{"formula": "H at the Σ5 (210)[001] symmetric tilt grain boundary in fcc Cu", "case": "solute concentration per unit boundary area: 1.17 nm⁻²", "xc": "r2SCAN", "remark": "this method missed its lab check", "minimum segregation energy over all sites, relative to the most stable bulk Cu site (negative if bound) [eV]": -0.28}